crystal & space group & functional & result \\
\hline
omega-WB$_{2}$(10$\bar{1}$1) surface & - & r²SCAN & surface energy γ 2.72 J m⁻² \\
MgSr$_{20}$Ba$_{6}$O$_{26}$ & I4mm & r²SCAN & magnetization M 0.00 μ_B/atom \\